nitrogen dangling bond with three Ga neighbours plus an added F atom, near the interface of Si$_3$N$_4$ grown on the polar faces of GaN, 1.1 Å from the Si$_3$N$_4$/N-face GaN(000$\bar{1}$) interface (interface 2), on the GaN side by HSE06 (remark: one site in one model; the site was built around H, so may be tight; a lower structure may be missing; a nearby site is lower; a lower state of another sort isn't counted; not checked against measurements) → dissociation energy for release of a free F atom, defect charge q = 0 in both initial and final states 2.58 eV, E$_b$ vs. free F atom (E$_F$ = E$_V$ of GaN, positive when bound) 2.58 eV
an N dangling bond (backed by three Ga) with added F near the interface of Si3N4 on the polar faces of Al0.25Ga0.75N, 1.0 Å into the Al0.25Ga0.75N from interface 2, the N face, (000-1), of Al0.25Ga0.75N against Si3N4 by r²SCAN (remark: one site in one model; the site was built around H, so may be tight; a lower structure may be missing; the passivant doesn't stay bonded at the defect; the defect moves or rebonds away from this site; its depth differs with its charge; not checked against measurements) → dissociation energy for release of a free F atom, defect charge q = -1 in both initial and final states 2.76 eV, F binding energy relative to the gas-phase atom (positive when bound, E$_F$ midway between the VBM and CBM of Al$_{0.25}$Ga$_{0.75}$N) 2.76 eV, energy released on binding a free F atom with the Fermi level at the bottom of the Al$_{0.25}$Ga$_{0.75}$N conduction band 4.08 eV
O vacancy with added F near the interface of orthorhombic HfO$_2$(100) on amorphous SiO$_2$, within orthorhombic-phase HfO$_2$ at a distance of 0.7 Å from interface 1 by r²SCAN (remark: one site in one model; not checked against measurements) → dissociation energy for release of a free F atom, defect charge q = +1 in both initial and final states 7.24 eV, binding energy (positive if bound) relative to a free F atom (Fermi level at the CBM of orthorhombic HfO2) 6.49 eV
oxygen-vacancy–fluorine complex near the interface of an amorphous Hf$_{0.5}$Zr$_{0.5}$O$_2$ film on amorphous SiO$_2$, at a depth of 1.2 Å in amorphous Hf$_{0.5}$Zr$_{0.5}$O$_2$ from interface 1 by HISS (remark: one site in one model; not checked against measurements) → dissociation energy for release of a free F atom, defect charge q = +1 in both initial and final states 6.99 eV, binding energy of F relative to a free F atom (positive if bound), Fermi level at the CBM of amorphous Hf$_{0.5}$Zr$_{0.5}$O$_2$ 5.25 eV